| compound | symmetry | case | functional | remark | result |
|---|---|---|---|---|---|
| Al2SbAs | P-4m2 | C on Sb's site, an ordered alloy | r2SCAN+rVV10 | - | Q_Bader(C), q = -1 -2.91 e |
| amorphous ternary oxide containing gallium and zinc in a mole ratio of 1 to 2 | - | O atom (bonded to 2 Ga and 2 Zn; 3.93 Å from the defect) at interstitial H (charge -1; as H on metal; nearest metals Zn at 1.7 Å, Zn at 1.7 Å, Zn at 2.6 Å, Ga at 2.7 Å and Zn at 2.7 Å) | r2SCAN | such values missed their lab check; a learned potential made the glass; usually not the lowest form at this charge | ¹⁷O NMR quadrupolar coupling parameter C_Q 3.06 MHz; EFG tensor asymmetry 0.64 |
| ordered Hf0.5Zr0.5O2 | Pc | scandium-vacancy pair (Sc(Hf)–V(O)), O site, 2 Hf + 1 Zr neighbours at a mean 2.11 Å, net moment 0 μB at charge +1 and 1 μB at charge 0 | HSE06 | such values missed their lab check | lattice relaxation energy in charge state +1, starting from the relaxed structure of charge state 0 1.13 eV; S (q = +1, from the q = 0 geometry) 32; energy of the effective phonon mode at charge +1, 1D configuration coordinate for the +1/0 transition 30 meV; lattice relaxation energy in charge state 0, starting from the relaxed structure of charge state +1 1.07 eV; S (q = 0, from the q = +1 geometry) 30; energy of the effective phonon mode at charge 0, 1D configuration coordinate for the +1/0 transition 30 meV |
| amorphous ternary oxide containing indium and gallium in a mole ratio of 2 to 1 | - | O atom (bonded to 2 In and 1 Ga; 2.77 Å from the defect) at two interstitial H from a split H2 (charge 0; as one H on metal and a hydroxyl; the metals nearest to either H are In at 1.7 Å, Ga at 2.5 Å, In at 2.7 Å, In at 2.8 Å and In at 3.0 Å) | HSE06 on r2SCAN geometries | such values missed their lab check; a learned potential made the glass | ¹⁷O NMR quadrupolar coupling parameter C_Q 4.91 MHz |